| compound | system | theory | remark | transition level above valence band of Si0.5Ge0.5 (0/-1) [eV] | transition level above valence band of Si0.5Ge0.5 (0/-2) [eV] | transition level above valence band of Si0.5Ge0.5 (-1/-2) [eV] |
|---|---|---|---|---|---|---|
| O vacancy near the interface of SiO2 on relaxed Si0.5Ge0.5(001) | in the amorphous SiO2, 0.0 Å away from interface 1 | HSE | one site in one model; one charge is only metastable; this method missed its lab check | 3.38 | 2.28 | 1.18 |